First-principles data

transition-state theory on HSE06-D3(BJ)//r²SCAN+rVV10 gives bis(ethylcyclopentadienyl)ruthenium adsorbed on a full inhibitor layer of methanesulfonic acid (bound by MeSO3H + NH2* → CH3SO3* + NH3; 3.4 per nm²), less one molecule per cell, on amorphous Si3N4 with 4.3 NH2 and 4.3 NH per 100 Å² of surface (1.16 nm² supercell) (remark: not checked against measurements; one patch of a glass that a learned potential made; the slab has a lower form; with estimated vibrations) an Arrhenius activation energy E_a,des for desorption of the intact molecule, T = 250 °C of 0.87 eV, a log10 of the molecular desorption rate constant in s⁻¹ at 150 °C of 7.8, a log10 of the molecular desorption rate constant in s⁻¹ at 250 °C of 9.9 and a log10 of the molecular desorption rate constant in s⁻¹ at 350 °C of 11.2.
transition-state theory on HSE06-D3(BJ)//r²SCAN+rVV10 predicts that tricarbonyl(trimethylenemethane)ruthenium adsorbed on a full inhibitor layer of butyltrihydroxysilane (bound by Si(nBu)(OH)3 → SiC4H11O3* + H*; 2.8 per nm²) on methylated a-SiO2 representing SiOCH, with surface densities of 2.8 nm⁻² for Si-CH3 and 1.4 nm⁻² for OH (1.45 nm² supercell) (remark: not checked against measurements; one patch of a glass that a learned potential made; the slab may have a lower form; with estimated vibrations) has an Arrhenius activation energy E_a,des for desorption of the intact molecule, T = 250 °C of 0.47 eV, a log10 of the molecular desorption rate constant in s⁻¹ at 150 °C of 11.9 and a log10 of the molecular desorption rate constant in s⁻¹ at 250 °C of 13.0.